{"compound": "Br-terminated Ge(100)-(2×1) (one Br per dimer atom)", "system": "etch step (*Ge)2(*GeBr)GeBr + H2O(g) → (*Ge)2(*GeBr)Ge(OH) + HBr(g) (H2O replacing Br), 1.28 nm² surface cell", "method": "HSE06-D3(BJ)//r2SCAN+rVV10", "remark": "its k-points omit Γ, so the gap may be too wide", "lowest unoccupied level of the slab (after the step, with any gaseous product gone, relative to vacuum) [eV]": -4.64}
{"compound": "Si(100)-(2×1), with one H on each dimer atom", "system": "reaction Si-H* + Ge2H6 → Si-GeH3* + GeH4 (ligand exchange on a hydrogen-ended surface; GeH3 = germyl), 1.18 nm² cell", "method": "HSE06-D3(BJ)//r2SCAN+rVV10", "remark": "its k-points omit Γ, so the gap may be too wide", "lowest unoccupied level of the slab (after the step, with any gaseous product gone, relative to vacuum) [eV]": -3.56}
{"compound": "hydroxylated monoclinic ZrO2(001), with 7.5 bridging OH per nm²", "system": "reaction O-Ti(OiPr)3* + H2O → O-Ti(OH)(OiPr)2* + iPrOH (co-reactant's ligand exchange; following O-H* + Ti(OiPr)4 → O-Ti(OiPr)3* + iPrOH; the grafted Ti is bonded to two O and one OH of the surface), 1.07 nm² cell", "method": "HSE06-D3(BJ)//r2SCAN+rVV10", "lowest unoccupied level of the slab (after the step, with any gaseous product gone, relative to vacuum) [eV]": -1.72}
{"compound": "amorphous SiO₂ with a surface OH density of 4.1 nm⁻²", "system": "reaction (O)2Sn(NMe2)2* + H2O → (O)2Sn(NMe2)(OH)* + HNMe2 (co-reactant's ligand exchange; following O-H* + Sn(NMe2)4 → O-Sn(NMe2)3* + HNMe2 and then O-H* + O-Sn(NMe2)3* → (O)2Sn(NMe2)2* + HNMe2; the grafted Sn is bonded to two O of the surface), 1.45 nm² supercell", "method": "HSE06-D3(BJ)//r2SCAN+rVV10", "remark": "one patch of a glass that a learned potential made", "lowest unoccupied level of the slab (after the step, with any gaseous product gone, relative to vacuum) [eV]": -2.27}